formula  system  functional  remark  result
an In vacancy near the interface of HfO2 on In-terminated InAs(001)  6.7 Å into the InAs from interface 2, the lower cation-terminated (001) face of InAs against HfO2, at a site bonded to 4 As  DFT (r2SCAN)  one site in one model; one charge is only metastable; the defect moves or rebonds away from this site; the same calculation in HSE06 missed its lab check  transition level above valence band of InAs (+3/+2) 0.29 eV; transition level above valence band of InAs (+3/+1) -0.13 eV; transition level above valence band of InAs (+2/+1) -0.54 eV; transition level above valence band of InAs (+1/0) 0.55 eV; transition level above valence band of InAs (+1/-3) 0.36 eV
single O vacancy near where Al₂O₃ meets the In-terminated (001) face of InAs  0.4 Å into the amorphous Al2O3 from interface 1, the upper cation-terminated (001) face of InAs against Al2O3  TASK  one site in one model; a metastable level in HSE06; includes a wider rearrangement of the stack; a lower structure may be missing; the same calculation in HSE06 missed its lab check  transition level above valence band of InAs (+2/+1) 0.44 eV